## MgHg₂S₂Se in I4mm
vdW-DF3-opt2 results
density of electronic states g(E) within roughly 0.2 eV on either side of the Fermi level: 0.261 states/eV per atom

## ReMoSe₄ in Cmmm
r2SCAN+rVV10 results
density of electronic states g(E) within roughly 0.2 eV on either side of the Fermi level: 0.616 states/eV per atom

## HfTaZr₂Ge₂ in P4mm
r²SCAN results
density of electronic states g(E) within roughly 0.2 eV on either side of the Fermi level: 0.647 states/eV per atom
polycrystalline shear modulus in the Voigt-Reuss-Hill approximation: 53.87 GPa
Hill-averaged Young's modulus: 143.1 GPa
second-order elastic constant C11: 181.6 GPa
second-order elastic constant C12: 127.7 GPa
second-order elastic constant C13: 84.72 GPa

## LuPb in I4₁/amd
HSE results
density of electronic states g(E) within roughly 0.2 eV on either side of the Fermi level: 0.253 states/eV per atom
Fermi-surface average of v_F: 5.995 10⁵ m/s

## CoPt₆In in P4/mmm
DFT-LDA results
remark: not the ground state
density of electronic states g(E) within roughly 0.2 eV on either side of the Fermi level: 1.239 states/eV per atom
spin polarisation in the vicinity of the Fermi level: -28.97 %
maximum local spin moment: 1.895 μB

## Ti₂MnRh₂CoAl₂ in P4̄m2
DFT-LDA results
density of electronic states g(E) within roughly 0.2 eV on either side of the Fermi level: 0.347 states/eV per atom

## Nb₄ZnC₂As in P6̄m2, -0.75% (0001) biaxial strain
GGA-PBEsol results
density of electronic states g(E) within roughly 0.2 eV on either side of the Fermi level: 0.361 states/eV per atom
strain energy per atom: 1.844 meV per atom
⟨σ_∥⟩ (tension positive): -2.360 GPa

## La₂InO₂ in I4/mmm
DFT-LDA results
remark: doubtful: it relaxed to a cell whose proportions differ from the given one's by over 8%
density of electronic states g(E) within roughly 0.2 eV on either side of the Fermi level: 0.950 states/eV per atom

## Co₄NiCu₃ in R3̄m, at 5 GPa
GGA-PBEsol results
density of electronic states g(E) within roughly 0.2 eV on either side of the Fermi level: 1.032 states/eV per atom
spin polarisation in the vicinity of the Fermi level: -70.34 %
maximum local spin moment: 1.622 μB

## NbZrVS₆ in P3m1
rev-vdW-DF2 results
density of electronic states g(E) within roughly 0.2 eV on either side of the Fermi level: 0.449 states/eV per atom
spin polarisation in the vicinity of the Fermi level: 33.13 %
maximum local spin moment: 1.080 μB

## Y₄Co₄Ga in C2/m
HSE03 results
remark: doubtful: it relaxed to a cell whose proportions differ from the given one's by over 8%
density of electronic states g(E) within roughly 0.2 eV on either side of the Fermi level: 0.460 states/eV per atom

## CaNiN in P4/mmm
GGA-PBEsol results
density of electronic states g(E) within roughly 0.2 eV on either side of the Fermi level: 0.494 states/eV per atom
Fermi-surface average of v_F: 4.578 10⁵ m/s